Computed values

Hg3SbF6 (space group P-3m1) by r²SCAN+rVV10, from the optical spectrum -> conduction-electron plasma energy 5.35 eV
Sr2ThS3 (space group C2/m) by r²SCAN, from the optical spectrum -> conduction-electron plasma energy 3.41 eV
Y2CI (space group P63/mmc) by r²SCAN+rVV10, from the optical spectrum -> conduction-electron plasma energy 2.96 eV
ordered Ba0.5Sr0.5Tl3 (space group P-6m2) by r²SCAN, from the optical spectrum -> conduction-electron plasma energy 4.07 eV
Zr2NBr2 (space group P-3m1) by r²SCAN, from the optical spectrum -> conduction-electron plasma energy 3.91 eV
PdAlGe (space group F-43m) by r²SCAN, from the optical spectrum -> conduction-electron plasma energy 7.08 eV
CaBiI (space group P4/nmm) by r²SCAN+rVV10, from the optical spectrum -> conduction-electron plasma energy 5.24 eV
Cs2Ag3BH4 (space group R3m) by r²SCAN+rVV10, from the optical spectrum -> conduction-electron plasma energy 2.72 eV
AlB2-type titanium diboride by r²SCAN+rVV10, from the optical spectrum -> conduction-electron plasma energy 3.74 eV
Ta4N5 (space group I4/m) by r²SCAN, from the optical spectrum -> conduction-electron plasma energy 5.39 eV
YTe2S (space group Cmcm) by r²SCAN+rVV10, from the optical spectrum -> conduction-electron plasma energy 6.82 eV
Sr2Pt (space group R-3m) by r²SCAN, from the optical spectrum -> conduction-electron plasma energy 2.82 eV